Calculated properties

Compound, Symmetry, Functional, Result
K2Sc6Te9, #193, r²SCAN+rVV10, bulk modulus B0 34 GPa
BiHf7Si7BO32, #111, HSE, calculated energy gap 2.77 eV